First-principles data

compound, functional, remark, result
I41md NbP(001) on I-4 BPO4(100), r2SCAN+rVV10 with HSE06 band edges, this method failed a lab check: a barrier's change between two metals on one substrate, Schottky barrier Φ_n 2.50 eV; Schottky barrier Φ_p 7.14 eV
IrSn2 deposited on InGaAs2(001), r2SCAN with HSE06 band edges, this method failed its lab check, Schottky barrier Φ_n 0.09 eV; Schottky barrier Φ_p 0.43 eV
hexagonal C(0001) on a tetragonal Bi2O2Se(112) substrate, r2SCAN+rVV10 with HSE06 band edges, this method failed a lab check: a barrier's change between two metals on one substrate, Schottky barrier Φ_n 0.29 eV
tetragonal NbP(001) on a wurtzite-stannite Cu2MgSiSe4(110) substrate, r2SCAN+rVV10 with HSE06 band edges, this method failed a lab check: a barrier's change between two metals on one substrate, Schottky barrier Φ_n 1.22 eV; Schottky barrier Φ_p 0.90 eV
P-62m TaN(10-10) on Fdd2 Ba3P4(010), r2SCAN+rVV10 with HSE06 band edges, this method failed a lab check: a barrier's change between two metals on one substrate, Schottky barrier Φ_n 0.16 eV; Schottky barrier Φ_p 0.91 eV
monolayer PbI2 on Al(110), r2SCAN+rVV10 with HSE06 band edges, "this method failed a lab check: a barrier's change between two contacts, against spectra", Schottky barrier Φ_n -0.264 eV
orthorhombic Pd3S(001) on a cubic PbTe(110) substrate, r2SCAN+rVV10 with HSE06 band edges, this method failed a lab check: a barrier's change between two metals on one substrate, Schottky barrier Φ_n 0.08 eV; Schottky barrier Φ_p 0.12 eV
ErAu deposited on β-Ga2O3(100), r2SCAN with HSE06 band edges, this method failed its lab check; 4f levels left out, Schottky barrier Φ_n 0.07 eV
monoclinic CoGe(110) on a rhombohedral Ge4As2Te7(0001) substrate, r2SCAN+rVV10 with HSE06 band edges, this method failed a lab check: a barrier's change between two metals on one substrate, Schottky barrier Φ_n 0.23 eV
1L-BiOBr contacted by Ru(0001), r2SCAN+rVV10 with HSE06 band edges, "this method failed a lab check: a barrier's change between two contacts, against spectra", Schottky barrier Φ_n -0.598 eV
Er deposited on Ga2AsSb(001), r2SCAN with HSE06 band edges, this method failed a lab check: a barrier's change between two contacts on one III–V crystal; this method failed a lab check: a barrier's change between two nitrides or other such compounds on Si or Ge; 4f levels left out, Schottky barrier Φ_n 0.11 eV; Schottky barrier Φ_p 0.30 eV
rhombohedral PdCoO2(01-15) on a sillenite Bi12SiO20(100) substrate, r2SCAN+rVV10 with HSE06 band edges, this method failed a lab check: a barrier's change between two metals on one substrate, Schottky barrier Φ_n 1.02 eV
fcc Al(110) on an orthorhombic TlI(001) substrate, r2SCAN+rVV10 with HSE06 band edges, this method failed a lab check: a barrier's change between two metals on one substrate, Schottky barrier Φ_n 0.49 eV
fluorite-type NiSi2(110) on a rhombohedral BiAlO3(11-20) substrate, r2SCAN+rVV10 with HSE06 band edges, this method failed a lab check: a barrier's change between two metals on one substrate, Schottky barrier Φ_n 0.47 eV
monolayer BiOBr on Td-WTe2, r2SCAN+rVV10 with HSE06 band edges, "this method failed a lab check: a barrier's change between two contacts, against spectra", Schottky barrier Φ_n -0.272 eV
Mo on Cd2SeTe(001), r2SCAN with HSE06 band edges, this method failed a lab check: a barrier's change between two contacts on one III–V crystal; this method failed a lab check: a barrier's change between two nitrides or other such compounds on Si or Ge, Schottky barrier Φ_n 0.11 eV; Schottky barrier Φ_p 0.98 eV
amorphous Al1O1.09N0.27 on monolayer WSe2, r2SCAN with hybrid band edges, a learned potential made the glass; this method failed its lab check, conduction-band offset ΔE_c (Al1O1.09N0.27 relative to WSe2) 1.247 eV
a-Sc0.9B0.1O1.5 on 4H-SiC, r2SCAN with hybrid band edges, a learned potential made the glass; this method failed a lab check: barrier for electrons, conduction-band offset ΔE_c (Sc0.9B0.1O1.5 relative to 4H-SiC) 0.736 eV
Cu deposited on In2AsP(001), r2SCAN with HSE06 band edges, this method failed a lab check: a barrier's change between two contacts on one III–V crystal; this method failed a lab check: a barrier's change between two nitrides or other such compounds on Si or Ge, Schottky barrier Φ_n 0.00 eV
1L-BiOCl contacted by NbSe2, r2SCAN+rVV10 with HSE06 band edges, "this method failed a lab check: a barrier's change between two contacts, against spectra", Schottky barrier Φ_n 0.959 eV
a-Ti0.9Y0.1O1.95 on 4H-SiC, r2SCAN with hybrid band edges, a learned potential made the glass; this method failed a lab check: barrier for electrons, conduction-band offset ΔE_c (Ti0.9Y0.1O1.95 relative to 4H-SiC) -0.343 eV
hexagonal Zr(0001) on an orthorhombic BiInO3(100) substrate, r2SCAN+rVV10 with HSE06 band edges, this method failed a lab check: a barrier's change between two metals on one substrate, Schottky barrier Φ_n 1.20 eV
HfSn on AlGaSb2(110), r2SCAN with HSE06 band edges, this method failed its lab check, Schottky barrier Φ_n 0.44 eV; Schottky barrier Φ_p 0.40 eV
C49 ZrSi2(001) on an emplectite BiCuS2(100) substrate, r2SCAN+rVV10 with HSE06 band edges, this method failed a lab check: a barrier's change between two metals on one substrate, Schottky barrier Φ_n 0.40 eV
Er3Si5 deposited on AlGaN2(000-1), r2SCAN with HSE06 band edges, this method failed its lab check; 4f levels left out, Schottky barrier Φ_n 1.11 eV
hexagonal LaGa2(10-12) on a SiC(100) (F-43m) substrate, r2SCAN+rVV10 with HSE06 band edges, this method failed a lab check: a barrier's change between two metals on one substrate, Schottky barrier Φ_n 1.26 eV; Schottky barrier Φ_p 0.97 eV
HfNi2Si2 deposited on AlGaN2(10-10), r2SCAN with HSE06 band edges, this method failed its lab check, Schottky barrier Φ_n 1.17 eV; Schottky barrier Φ_p 3.01 eV
cubic HfW2(111) on an orthorhombic FeSe2(010) substrate, r2SCAN+rVV10 with HSE06 band edges, this method failed a lab check: a barrier's change between two metals on one substrate, Schottky barrier Φ_n 0.88 eV; Schottky barrier Φ_p 0.68 eV
cubic Sc3InN(110) on a CdSb-type ZnAs(010) substrate, r2SCAN+rVV10 with HSE06 band edges, this method failed a lab check: a barrier's change between two metals on one substrate, Schottky barrier Φ_n 0.27 eV; Schottky barrier Φ_p 0.64 eV
1L-BiOCl contacted by Mo(100), r2SCAN+rVV10 with HSE06 band edges, "this method failed a lab check: a barrier's change between two contacts, against spectra", Schottky barrier Φ_n -0.647 eV
Si3N4(10−10) (α-silicon nitride type) covered by Pd(111), r2SCAN+rVV10 with HSE06 band edges, -, Schottky barrier Φ_n 4.52 eV
P63/mmc CuS(0001) on Fm-3m Rb2Se(111), r2SCAN+rVV10 with HSE06 band edges, this method failed a lab check: a barrier's change between two metals on one substrate, Schottky barrier Φ_n 2.29 eV; Schottky barrier Φ_p 0.34 eV